First-principles data

rhombohedral sodium silver bismuth chloride (NaAg<sub>2</sub>BiCl<sub>6</sub>) [R3] by PET-OMat-S (machine-learned potential) => arithmetic mean of the Voigt and Reuss shear moduli 5.41 GPa, Young's modulus (Voigt–Reuss–Hill average) 15.13 GPa, C<sub>11</sub> 34.35 GPa, C<sub>12</sub> 23.14 GPa, C<sub>13</sub> 20.22 GPa, C<sub>33</sub> 31.28 GPa
triclinic CsNbOBrCl<sub>3</sub> [P1], in the unit cell of CsVOBrCl<sub>3</sub> by PBEsol (remark: without LO-TO splitting) => highest-frequency Γ mode without LO–TO splitting 946 cm-1
Mg2STe [P3m1] by LDA => V/N 27 Å3/atom
Nb2CSb MAX phase [P63/mmc] by SevenNet-0 (machine-learned potential) => min. optical phonon freq. at Γ (imag. as negative) 41.60 cm-1
K2NiF4-type Rb2ZnF4 [I4/mmm] by r2SCAN => min. optical phonon freq. at Γ (imag. as negative) 78.79 cm-1
monoclinic Si<sub>3</sub>GeC<sub>6</sub> [Cm], +1.5% biaxial strain parallel to (100), zero out-of-plane strain by PET-MAD-S 1.6 (machine-learned potential) => strain energy E<sub>s</sub> 7.667 meV atom⁻¹, average in-plane normal stress (+ tensile, − compressive) 7.800 GPa
monoclinic MgAg<sub>2</sub>SnSSe<sub>3</sub> [Cm] by r2SCAN => min. optical phonon freq. at Γ (imag. as negative) 35.76 cm-1
anatase-type zirconium dioxide by r2SCAN (remark: without LO-TO splitting) => highest-frequency Γ mode without LO–TO splitting 619 cm-1; vs experiment: ZrO2 (monoclinic, P21/c): highest zone-centre phonon 757 cm⁻¹ (highest Raman-active mode, Raman spectroscopy)